Mg₃MnN₄ (Pmn2₁), temp. 300 K
functional: r2SCAN
phononic part of the thermal conductivity for heat flow along the crystallographic a axis: 25 W m⁻¹ K⁻¹
lattice thermal conductivity along the b axis: 19 W m⁻¹ K⁻¹
κ_L along c: 24 W m⁻¹ K⁻¹

UB4O8 (C2/c), at 600 K
functional: r2SCAN+U
phononic part of the thermal conductivity for heat flow along the crystallographic a axis: 6.1 W m⁻¹ K⁻¹
lattice thermal conductivity along the b axis: 6.6 W m⁻¹ K⁻¹
κ_L along c: 6.8 W m⁻¹ K⁻¹

MgS (R3m), temp. 600 K
functional: r2SCAN
phononic part of the thermal conductivity for heat flow along the crystallographic a axis: 14 W m⁻¹ K⁻¹
lattice thermal conductivity along the b axis: 14 W m⁻¹ K⁻¹
κ_L along c: 13 W m⁻¹ K⁻¹

HfNF (P2₁/c), temp. 300 K
functional: r2SCAN
phononic part of the thermal conductivity for heat flow along the crystallographic a axis: 3.6 W m⁻¹ K⁻¹
lattice thermal conductivity along the b axis: 6.5 W m⁻¹ K⁻¹
κ_L along c: 8.1 W m⁻¹ K⁻¹